Simulation summary

At the PBEsol level, the silver tin antimonide Ag6SnSb (Pmm2) (+2% biaxial strain in the (001) plane) shows a V/N of 18.7 Å3/atom.
At the PBEsol level, WV2CN2 (Amm2) (+1.5% biaxial strain in the (001) plane) shows a distance from V to its farthest first-shell neighbor of 2.128 Å and a strain perpendicular to the (001) plane of -0.756 %.
At the MACE-MPA-0 (machine-learned potential) level, MnNiB2P2 (Pm) (+1.2% biaxial strain in the (010) plane) shows a V/N of 10.7 Å3/atom.
At the PBEsol level, moissanite-6H (SiC) (started as P63mc) shows a mass density of 3.228 g/cm3, an average nearest-neighbor distance ⟨d_NN⟩ of 1.884 Å, a unit-cell edge length a of 3.077 Å, a lattice parameter c of 15.10 Å and a minimum pair distance r_min around Si sites of 1.883 Å. As measured, it has a density of 3210 kg/m³ (6H, 300 K) and a = 3.081, c = 15.117 Å (hexagonal (listed as wurtzite)).
According to PBE+U, the magnesium cobalt oxide MgCoO2 (P2_1/m) has a unit-cell edge length a of 7.387 Å, a lattice parameter b of 3.000 Å, a lattice parameter c of 7.392 Å and a β angle of the conventional unit cell of 108.3 degrees.
At the PBE+U level, the titanium tantalum niobium oxide Ti2TaNbO8 (C2/m) shows a DOS near E_F (about ±0.4 eV) of 0.504 states/eV per atom, an electron spin polarization in an energy window around E_F of 25.96 % and a largest single-site spin moment (m_max) of 0.233 μ_B.
According to PBE+U, the lanthanum nickel manganese oxide La3NiMnO8 (Cmcm) has a unit-cell edge length a of 5.950 Å, a lattice parameter b of 17.59 Å and a lattice parameter c of 7.515 Å.
According to r2SCAN, the lanthanum titanium oxide La3TiO6 (P-62m) has a magnetic moment per atom of 0.08 μ_B/atom.
At the AM05 level, ScBi2AlO6 (R3) (+2% biaxial strain in the (0001) plane) shows a harmonic mean of the directional hole effective masses of 2.442 m_e.
According to PBEsol, the barium titanium oxide BaTiO3 (C222_1) (+2.4% biaxial strain in the (001) plane) has a distance from Ba to its farthest first-shell neighbor of 3.049 Å and a strain perpendicular to the (001) plane of -0.989 %.
At the HSE06@PBE level, the sodium lead oxide Na2PbO2 (P2_12_12_1) shows a calculated minimum direct band gap of 3.349 eV.
At the PET-MAD-S 1.6 (machine-learned potential) level, Sn3Ge4Te7 (C2/m) (-1.5% biaxial strain in the (010) plane) shows a V/N of 28.6 Å3/atom.